| formula | symmetry | functional | remark | result | experiment |
|---|---|---|---|---|---|
| Ag₂CuO₄Se | P2₁/m | r2SCAN+rVV10 | - | largest atomic moment 0.58 μB; magnetisation 0.00 T; lead of parallel spins over the best other order -5 meV per magnetic atom | - |
| NiO₇W₂ | P2₁ | r2SCAN+U+rVV10 | the magnetic order is undecided | largest atomic moment 1.67 μB; magnetisation 0.21 T; lead of parallel spins over the best other order 0.0 meV per magnetic atom | - |
| CrNi₂O₆Os | R3̄ | r2SCAN+U | - | largest atomic moment 2.36 μB; magnetisation 0.45 T; lead of parallel spins over the best other order -129 meV per magnetic atom | - |
| O₆TiVZr | Ama2 | r2SCAN+U | - | largest atomic moment 0.77 μB; magnetisation 0.00 T; lead of parallel spins over the best other order -1 meV per magnetic atom | - |
| Ca₃Sc | Pbcm | r2SCAN | the magnetic order is undecided | largest atomic moment 0.47 μB; magnetisation 0.05 T; size of the spin polarisation at Fermi level 5 %; lead of parallel spins over the best other order 0.0 meV per magnetic atom | - |
| manganese diselenide (MnSe₂) | Pnnm | r2SCAN+rVV10 | - | largest atomic moment 4.27 μB; magnetisation 0.00 T; lead of parallel spins over the best other order -46 meV per magnetic atom | MnSe2 (P-3m1): saturation moment per atom = 1.3 μB (monolayer, film, approximate, MBE-grown on GaSe-seeded GaAs); MnSe2 (cubic, Pa-3): ordered moment = 5 μB (for Mn, 4.2 K) |
| Fe₁₄O₁₉(OH)₄·H₂O | C2 | r2SCAN+U+rVV10 | - | largest atomic moment 3.92 μB; magnetisation 0.00 T; lead of parallel spins over the best other order -245.2 meV per magnetic atom | - |
| O₅Sn₃V | P4mm | r2SCAN+U+rVV10 | the magnetic order is undecided | largest atomic moment 0.72 μB; magnetisation 0.00 T; lead of parallel spins over the best other order 0.0 meV per magnetic atom | - |